PBEsol predicts that K5YBa2S6 in C2/m has a mean distance from the K site to its first shell of neighbours of 3.259 Å.
PBEsol gives AlIn2P3 in Imm2 a lowest optical phonon at the zone centre (negative if imaginary) of 66.95 cm⁻¹, a mean lattice thermal conductivity at 300 K of 30.25 W/(m K) and a mean lattice thermal conductivity at 300 K with a single isotope of each element of 30.37 W/(m K).